When SrBaCu2As2 (space group P-3m1) is calculated with hybrid DFT (HSE06) (remark: doubtful), the calculated band gap is 0.42 eV.
We ran DFT-PBEsol on V2ZnN (space group P6_3/mmc) (cell parameters taken from Ti2ZnN) and found that its calculated band gap is 0.00 eV.
We ran optB88-vdW on Zr2PdAl3 (space group R-3m) (+3% uniaxial strain along [1-100], other dimensions held) and found that its calculated band gap is 0.00 eV.
We ran AM05 on Ta2GaC MAX phase (space group P6_3/mmc) (-2.4% equibiaxial strain in (0001)) and found that its calculated band gap is 0.00 eV.
When HgHfF6 (space group Fm-3m) is calculated with hybrid DFT (HSE06), the calculated band gap is 5.83 eV.
When KCuSe (space group Cmcm) (on the lattice of KCuS) is calculated with HSE03, the calculated band gap is 2.47 eV.
When NaSr2O6I (space group R-3) is calculated with hybrid DFT (HSE06), the calculated band gap is 4.66 eV.
When Cd2GeSiN4 (space group I-4) is calculated with B3PW91, the calculated band gap is 2.90 eV.